DFT results

NbTaIrO7 (space group Cc) / r²SCAN+rVV10 / density: 8.40 g/cm³ / energy above competing phases: 50 meV/atom / cohesive energy: 6.63 eV/atom / states at Fermi level: 0.08 per eV per atom
MnNb3P4 (space group Amm2) / r²SCAN+rVV10 / density: 5.94 g/cm³ / energy above competing phases: 96 meV/atom / cohesive energy: 5.64 eV/atom / states at Fermi level: 0.26 per eV per atom
TiTaMn2 (space group Fm-3m) / PBEsol / density: 10.59 g/cm³ / energy above competing phases: -16 meV/atom / states at Fermi level: 0.85 per eV per atom
Al2SiO5 (space group C2/c) / r2SCAN / density: 3.99 g/cm³ / energy above competing phases: 85 meV/atom / cohesive energy: 6.38 eV/atom [observed: Al2SiO5 (orthorhombic): density = 3.21 g/cm³]
Zn2S3 (space group Pna2_1) / r²SCAN+rVV10 / density: 3.82 g/cm³ / energy above competing phases: 212 meV/atom / cohesive energy: 3.09 eV/atom
Bi2Sb2Se3 (space group R-3m) / r²SCAN+D4 / density: 6.93 g/cm³ / energy above competing phases: 12 meV/atom / states at Fermi level: 0.01 per eV per atom
CuCs2O2 (space group P6/mmm) / r²SCAN+U+rVV10 / density: 3.96 g/cm³ / energy above competing phases: 296 meV/atom / states at Fermi level: 0.06 per eV per atom
Pt5CrNb (space group Pm) / r2SCAN / density: 17.39 g/cm³ / energy above competing phases: 60 meV/atom / cohesive energy: 6.00 eV/atom / states at Fermi level: 0.71 per eV per atom
Sn2SbO6 (space group P3) / r²SCAN+rVV10 / density: 6.70 g/cm³ / energy above competing phases: 117 meV/atom / cohesive energy: 4.69 eV/atom
Ru3NaO8 (space group P-3m1) / r2SCAN / density: 5.03 g/cm³ / energy above competing phases: 148 meV/atom / cohesive energy: 4.60 eV/atom
B20 chromium monogermanide (space group P2_13) / PBEsol / density: 7.97 g/cm³ / energy above competing phases: 65 meV/atom / states at Fermi level: 0.97 per eV per atom
Rh3WAs5 (space group Pnma) / r²SCAN+rVV10 / density: 9.74 g/cm³ / energy above competing phases: 145 meV/atom / cohesive energy: 4.94 eV/atom / states at Fermi level: 0.39 per eV per atom
Be6Ni2Fe5 (space group R-3m) / PBEsol / density: 6.36 g/cm³ / energy above competing phases: 153 meV/atom / states at Fermi level: 0.87 per eV per atom
In3CsTe4 (space group P4/mcc) / r²SCAN+rVV10 / density: 5.83 g/cm³ / cohesive energy: 2.98 eV/atom
Fe2CrEr9Tb9Te6 (space group P-62m) / r2SCAN / density: 8.89 g/cm³ / energy above competing phases: 4 meV/atom / states at Fermi level: 0.67 per eV per atom
Sn2Ti9Si2C6 (space group P-3m1) / r2SCAN / density: 5.31 g/cm³ / cohesive energy: 6.30 eV/atom / states at Fermi level: 0.299 per eV per atom
W4CaNa3N8 (space group R3m) / r2SCAN / density: 8.89 g/cm³ / energy above competing phases: 38 meV/atom / states at Fermi level: 0.35 per eV per atom
Al3IrMo (space group Cmcm) / r2SCAN / density: 8.55 g/cm³ / energy above competing phases: 154 meV/atom / cohesive energy: 5.21 eV/atom / states at Fermi level: 0.51 per eV per atom
Hf2NiO6 (space group Pbcn) / r²SCAN+U / density: 8.93 g/cm³ / energy above competing phases: 152 meV/atom
Na3CoO7C2 (space group P-1) / r²SCAN+U / density: 2.84 g/cm³ / energy above competing phases: 176 meV/atom
Ti2BaO4 (space group P4/mmm) / r²SCAN+U / density: 5.65 g/cm³ / energy above competing phases: 34 meV/atom / states at Fermi level: 0.16 per eV per atom
YAlB2O6 (space group R-3) / r2SCAN / density: 3.98 g/cm³ / energy above competing phases: 17 meV/atom / cohesive energy: 6.88 eV/atom
Zr2SnSe5 (space group Cm) / r²SCAN+rVV10 / density: 5.30 g/cm³ / energy above competing phases: 59 meV/atom / cohesive energy: 4.86 eV/atom
CSb3 (space group C2/m) / r²SCAN+rVV10 / density: 5.42 g/cm³ / energy above competing phases: 470 meV/atom / cohesive energy: 3.55 eV/atom / states at Fermi level: 0.05 per eV per atom